DFT results

Cr₅B₂P (space group I4/mcm, #140)
functional: r²SCAN
color coordinate L*: 79
redness (a*): 0.00
CIE b*: 3
chroma (C*_ab): 3